First-principles data

According to DFT-HSE06, C on Si's site near the interface of nitrided SiO2 on 4H-SiC(11-20) (3.7 Å into the 4H-SiC from interface 1, at a site bonded to 4 C) (remark: one site in one model; one charge is only metastable; this method missed its lab check; includes rebonding) has a vertical -1-to-0 level measured from the valence band maximum of 4H-SiC of 2.08 eV, a reorganisation energy released in charge state 0 after vertical charge transition from -1 of 1.10 eV and a 1D configuration coordinate offset ΔQ, charge states 0/-1 of 4.5 amu^½ Å.